DFT results

The (1 0 0) facet of HfGeO4 (space group Cmmm, #65) (9.8 Å film) was studied in CHGNet 0.3.0+D3(BJ) (machine-learned potential), where its surface energy equals 1.13 J/m2.